DFT results

* Ba2MnF6 (barium manganese fluoride) (P-3m1, No. 164): r2SCAN+U maximum sphere-projected spin moment 4.24 Bohr magnetons
* NaH2I3 (Cmc21, No. 36): r2SCAN+rVV10 heat of formation -0.45 eV per atom